Compound & Symmetry & Case & Method & Remark & Result \\
\hline
SrNi2Ge2 & I4/mmm & - & vdW-DF-C09 & doubtful: it includes the strain energy of another functional's geometry & formation energy -0.55 eV/atom \\
AlBAs$_2$ & R3m & (11$\bar{2}$0) surface plane, film thickness 9.3 Å & GLLB-SC & - & theoretical band gap 1.02 eV \\